{"compound": "PtAu2Al6", "space_group": "P-3m1", "method": "r²SCAN", "ratio of the second-greatest to the greatest of the three principal plasma energies": 1}
{"compound": "Na6Ga19N18", "space_group": "P3m1", "method": "r²SCAN", "ratio of the second-greatest to the greatest of the three principal plasma energies": 1, "mean ε2 of the transitions between bands from 800 to 2500 nm": 11.6, "mean absorption of a small sphere in water from 700 to 1350 nm [μm² per μm³]": 28.0, "mean absorption of a small sphere in water from 400 to 700 nm [μm² per μm³]": 14.2}
{"compound": "Li4Zn3Ga", "space_group": "P-4m2", "method": "r²SCAN", "ratio of the second-greatest to the greatest of the three principal plasma energies": 1}
{"compound": "Ac2BiSbO2", "space_group": "P-4m2", "method": "r2SCAN+rVV10", "ratio of the second-greatest to the greatest of the three principal plasma energies": 1}
{"compound": "Ca3PbSn2", "space_group": "Cmcm", "method": "r²SCAN", "ratio of the second-greatest to the greatest of the three principal plasma energies": 0.95}
{"compound": "MgZrS2", "space_group": "P4/mmm", "method": "r²SCAN", "ratio of the second-greatest to the greatest of the three principal plasma energies": 1, "mean ε2 of the transitions between bands from 800 to 2500 nm": 17.1, "mean absorption of a small sphere in water from 700 to 1350 nm [μm² per μm³]": 7.9, "mean absorption of a small sphere in water from 400 to 700 nm [μm² per μm³]": 45.6}
{"compound": "SnSbTe4", "space_group": "P-3m1", "method": "r2SCAN+rVV10", "remark": "only rough, in a semimetal", "ratio of the second-greatest to the greatest of the three principal plasma energies": 1}
{"compound": "CaAlGe", "space_group": "P-6m2", "method": "r²SCAN", "ratio of the second-greatest to the greatest of the three principal plasma energies": 1}
{"compound": "NaCuS4", "space_group": "P2/m", "method": "r²SCAN", "ratio of the second-greatest to the greatest of the three principal plasma energies": 0.94, "redness a* less yellowness b*": -2}
{"compound": "CaCdSn", "space_group": "P-62m", "method": "r²SCAN", "remark": "only rough, in a semimetal", "ratio of the second-greatest to the greatest of the three principal plasma energies": 1}
{"compound": "half-Heusler MgPtSn", "method": "r²SCAN", "ratio of the second-greatest to the greatest of the three principal plasma energies": 1}
{"compound": "MgCuGe", "space_group": "F-43m", "method": "r²SCAN", "ratio of the second-greatest to the greatest of the three principal plasma energies": 1}